* Ac2HfN2S2 in I4/mmm: SevenNet-l3i5+D3(BJ) (machine-learned potential) (remark: without LO-TO splitting) highest zone-center phonon frequency 575 cm⁻¹
* Ni2Co4Al3 intermetallic in P-3m1: SevenNet-l3i5 (machine-learned potential) (remark: without LO-TO splitting) highest zone-center phonon frequency 372 cm⁻¹
* Ti2Ni4CdGa intermetallic in P4/mmm: HSE06 (remark: without LO-TO splitting) highest zone-center phonon frequency 301 cm⁻¹
* MgZnSe2 in P-6m2, +2% uniaxial strain along [0001]: PET-MAD-S 1.6+D3(BJ) (machine-learned potential) (remark: without LO-TO splitting) highest zone-center phonon frequency 329 cm⁻¹
* Zr2Co2Au intermetallic in Immm: PET-OMat-S (machine-learned potential) (remark: without LO-TO splitting) highest zone-center phonon frequency 270 cm⁻¹
* Cd4HgZnTe6 (cadmium mercury zinc telluride) in P3m1: SG4 (remark: without LO-TO splitting) highest zone-center phonon frequency 182 cm⁻¹
* urea phase IV (CH4N2O), at p = 2 GPa: LDA (remark: without LO-TO splitting) highest zone-center phonon frequency 3370 cm⁻¹
* Ti3Rh intermetallic in Cmcm: PBEsol (remark: without LO-TO splitting) highest zone-center phonon frequency 309 cm⁻¹
* CsKCa2As2 in P4mm: PBEsol (remark: without LO-TO splitting) highest zone-center phonon frequency 221 cm⁻¹
* Rh3PtCu4 in P2/m: MACE-MPA-0 (machine-learned potential) (remark: without LO-TO splitting) highest zone-center phonon frequency 232 cm⁻¹
* P4SO6 in P21/c: HSE06+D3(BJ) (remark: without LO-TO splitting) highest zone-center phonon frequency 1015 cm⁻¹
* Np in P4/nmm, +3.6% biaxial strain in the (001) plane, other dimensions held: SevenNet-l3i5 (machine-learned potential) (remark: without LO-TO splitting) highest zone-center phonon frequency 112 cm⁻¹
* ScSiTe3 in P-31m: rVV10 (remark: without LO-TO splitting) highest zone-center phonon frequency 486 cm⁻¹
* C26H16 in P-1: r²SCAN+D3(BJ) (remark: without LO-TO splitting) highest zone-center phonon frequency 3188 cm⁻¹
* La4PdIrSn8 in Cm: PET-OMat-S (machine-learned potential) (remark: without LO-TO splitting) highest zone-center phonon frequency 211 cm⁻¹
* Sr4Al5Sn in Amm2: SevenNet-0 (machine-learned potential) (remark: without LO-TO splitting) highest zone-center phonon frequency 318 cm⁻¹